Calculations on intermetallic NbCu7 (space group Fm-3m, no. 225) with HISS yield a DOS within ~0.2 eV of EF of 0.245 states/eV per atom, a spin polarization P close to the Fermi level of -13.57 % and a highest spin magnetic moment among all atomic sites of 1.645 Bohr magnetons.